Within r2SCAN+rVV10, AlBNAs (#38) (remark: doubtful) is found to have an orientationally averaged effective hole mass (harmonic average) of 0.358 m₀.
Within r2SCAN, NaLiSeO$_{4}$ (#82) (remark: doubtful) is found to have an orientationally averaged effective hole mass (harmonic average) of 7.395 m₀.
Within HSE06, Sn2Si2Ge (Cm) is found to have an orientationally averaged effective hole mass (harmonic average) of 0.110 m₀ and a mixing energy relative to Sn$_{2}$Si$_{3}$ and Sn$_{2}$Ge$_{3}$ in the C2/m structure of 4.769 meV per atom.
Ti2N2O (Cmc21) was studied in r2SCAN+D3(BJ) (remark: doubtful), where its orientationally averaged effective hole mass (harmonic average) equals 2.061 m₀.
half-Heusler HfIrSb was studied in r2SCAN, where its orientationally averaged effective hole mass (harmonic average) equals 0.286 m₀.
Within r2SCAN+rVV10+SOC, Rb$_{2}$ThCl$_{4}$IBr (#8) (remark: doubtful) is found to have an orientationally averaged effective hole mass (harmonic average) of 3.706 m₀.
ordered InTeBr$_{0.5}$I$_{0.5}$ (#8) was studied in r2SCAN, where its orientationally averaged effective hole mass (harmonic average) equals 0.543 m₀.
ordered Na$_{1.75}$Li$_{0.25}$O (#215) was studied in PBEsol+D3(BJ) (remark: doubtful), where its orientationally averaged effective hole mass (harmonic average) equals 4.756 m₀.
KNaLiVTe4 (I-4) was studied in WC, where its orientationally averaged effective hole mass (harmonic average) equals 0.478 m₀.
Within PBEsol+U, zinc titanium oxide (Zn$_{6}$TiO$_{8}$) (#225) is found to have an orientationally averaged effective hole mass (harmonic average) of 0.847 m₀.
Within PBEsol, lutetium cobalt hydride (LuCoH$_{6}$) (#166) is found to have an orientationally averaged effective hole mass (harmonic average) of 0.269 m₀, a shear modulus (VRH average) of 59.94 GPa, an E$_{VRH}$ of 148.4 GPa, a C$_{11}$ of 201.6 GPa and a C$_{12}$ of 52.76 GPa.
beryllium scandium aluminum selenide (BeScAlSe$_{4}$) (#82) was studied in BEEF-vdW, where its orientationally averaged effective hole mass (harmonic average) equals 3.267 m₀, its shear modulus (VRH average) equals 16.38 GPa, its E$_{VRH}$ equals 43.07 GPa, its C$_{11}$ equals 55.40 GPa and its C$_{12}$ equals 28.95 GPa.
Within r2SCAN, CsO4I (F-43m) (remark: doubtful) is found to have an orientationally averaged effective hole mass (harmonic average) of 3.032 m₀.
Within r2SCAN, Cs2PbZn2Se4 (C2/m) is found to have an orientationally averaged effective hole mass (harmonic average) of 1.069 m₀, a shear modulus (VRH average) of 15.82 GPa, an E$_{VRH}$ of 39.66 GPa, a Poisson's ratio (Voigt–Reuss–Hill average) of 0.254 and a polycrystalline longitudinal elastic wave velocity v$_{l}$ of 2.961 km s⁻¹.
Within TASK, BeZn$_{3}$Te$_{2}$S$_{2}$ (#5) is found to have an orientationally averaged effective hole mass (harmonic average) of 0.418 m₀.
Within PBEsol+D3(BJ), calcium magnesium sulfide (CaMg$_{2}$S$_{3}$) (#164) is found to have an orientationally averaged effective hole mass (harmonic average) of 0.498 m₀.
Within mBJ, lithium zinc phosphide (LiZnP) (#129) is found to have an orientationally averaged effective hole mass (harmonic average) of 0.407 m₀.
Within PBEsol, Mg2SeTe (P4/mmm) (remark: doubtful) is found to have an orientationally averaged effective hole mass (harmonic average) of 0.313 m₀.
Within r2SCAN+D3(BJ), CaBiAsO$_{6}$ (#149) is found to have an orientationally averaged effective hole mass (harmonic average) of 3.822 m₀.
Within r2SCAN+D3(BJ)-ATM, ordered Ga$_{2}$Te$_{1.5}$Se$_{1.5}$ (#1) is found to have an orientationally averaged effective hole mass (harmonic average) of 0.362 m₀.
Within MS-PBEl, CsRbHCl (R3m) (remark: doubtful) is found to have an orientationally averaged effective hole mass (harmonic average) of 8.386 m₀.
sodium lithium barium phosphide (Na$_{2}$Li$_{2}$BaP$_{2}$) (#166) was studied in vdW-DF-cx, where its orientationally averaged effective hole mass (harmonic average) equals 0.467 m₀.
HgYOSe (#5) was studied in PBEsol (remark: doubtful), where its orientationally averaged effective hole mass (harmonic average) equals 0.790 m₀.
Within WC, CsNCO (#160) (remark: doubtful) is found to have an orientationally averaged effective hole mass (harmonic average) of 2.551 m₀.